{"formula": "interstitial H near the interface of SiO2 on relaxed Si0.25Ge0.75(001)", "case": "0.6 Å into the Si0.25Ge0.75 from interface 2, bonded to 2 Si at charge +1, bonded to 1 Si at charge -1", "xc": "r2SCAN meta-GGA", "remark": "one site in one model; shallow levels aren't counted; its rebonding leaves an atom further out short of a bond", "equilibrium trap charge state with the Fermi level at Ev of Si₀.₂₅Ge₀.₇₅ [e]": 1, "stable charge state at the CBM of Si₀.₂₅Ge₀.₇₅ [e]": -1}